## In4Al4P4Sb3As (R3m), -0.5% biaxial strain in the (0001) plane
PET-MAD-S 1.6 (machine-learned potential) results
V/N: 26.4 Å³/atom

## ordered Ni₂Ge₀.₅Si₀.₅ (Pmmn)
DFT (PBE) results
a-axis length: 3.967 Å
unit cell dimension b: 5.043 Å
unit-cell parameter c: 6.893 Å
crystallographic density D_x: 8.079 g cm⁻³
average nearest-neighbor distance: 2.358 Å
minimum first-shell distance around Ni: 2.265 Å

## ordered W₀.₅Mo₀.₅S₁.₅Se₀.₅ (P3m1)
DFT-LDA results
remark: doubtful: it includes the strain energy of another functional's geometry
heat of formation: -1.00 eV/atom

## willemite-II silicon nitride, uniaxial strain ∥ [111]: -0.75%
GFN1-xTB (tight binding) results
E(ε) − E(0): 0.597 meV atom⁻¹
tension-positive uniaxial stress: -2.464 GPa